PET-MAD-S 1.6 (machine-learned potential) gives a Vac_Cu⁰ center (site 1 of 2) in Cu₃Au (I4/mmm) (32-atom cell, Cu-rich growth conditions) a formation energy of 0.94 eV.

SOGGA predicts that Ni₃Co₄Fe₃Mn₂ (Cm) (remark: doubtful) has a density of states within about 0.4 eV of the Fermi level of 1.358 states/eV per atom, a spin polarisation near the Fermi level of -12.36 % and a largest spin moment on one atom of 2.272 μB.

r²SCAN gives PdPt₂Ir₃ (P-1) a calculated band gap of 0.00 eV.

MACE-MPA-0 (machine-learned potential) predicts that TaNbW4 (P-3m1) has a lowest optical phonon at the zone centre (negative if imaginary) of 143.9 cm⁻¹.